Ga$_{2}$Al$_{3}$ (space group R-3m) | DFT (LDA) | heat of formation: 0.02 eV atom⁻¹
Ta$_{2}$VSi$_{2}$Ge (space group Cmmm) | N12 | heat of formation: -0.38 eV atom⁻¹
Pd$_{3}$PtTe$_{4}$ (space group C2/m) | DFT (r2SCAN) | heat of formation: -0.32 eV atom⁻¹
In$_{4}$Se$_{3}$S$_{2}$ (space group C2/m) | DFT (LDA) (remark: doubtful: it includes the strain energy of another functional's geometry) | heat of formation: -0.52 eV atom⁻¹
RuPtNiAl$_{3}$ (space group P4mm) | SevenNet-l3i5 (machine-learned potential) | heat of formation: -0.82 eV atom⁻¹
Al$_{4}$LaY (space group F-43m) | DFT (r2SCAN) | heat of formation: -0.54 eV atom⁻¹
Cd$_{7}$SeTe$_{6}$ (space group R3m) | PET-OMAD-S (machine-learned potential) | heat of formation: -0.40 eV atom⁻¹
HfSe$_{2}$Br$_{2}$ (space group C2/m) | HSE06+D3(BJ) | heat of formation: -1.34 eV atom⁻¹